Sc2SeTe2 (space group R-3m), sheet, 3 layers by LDA (VWN) => density of electronic states g(E) within roughly 0.2 eV on either side of the Fermi level 0.133 states/eV per atom
rhombohedral Bi (space group R-3m), (0001) surface, 11.5 Å film by DFT-LDA (remark: doubtful) => density of electronic states g(E) within roughly 0.2 eV on either side of the Fermi level 0.101 states/eV per atom
2H-TaS2 by DFT-LDA => density of electronic states g(E) within roughly 0.2 eV on either side of the Fermi level 0.758 states/eV per atom
NiAs-type SnCu (space group P63/mmc), (10-10) slab, 14.3 Å thick film by DFT-LDA => density of electronic states g(E) within roughly 0.2 eV on either side of the Fermi level 0.431 states/eV per atom